Calculated properties

ZnIn₃AsSe₄ (P1), In-site Hf (Hf_In) (site 2 of 3), 1 in 12 by vdW-DF-cx (remark: doubtful: it includes the strain energy of another functional's geometry) → substitution energy E_sub -0.04 eV
ReO3-type WO₃, W-site Cd (Cd_W), 1 in 8 by r2SCAN+rVV10 → substitution energy E_sub 12.78 eV
Y₂CrFe (R3m), Cr-site vanadium, 1 in 7 by r2SCAN+rVV10 → substitution energy E_sub -0.23 eV
TlSe-type InGaSe₂ (I4/mcm), Ga-site Sn (Sn_Ga), 1 in 8 by DFT-PBEsol → substitution energy E_sub 1.13 eV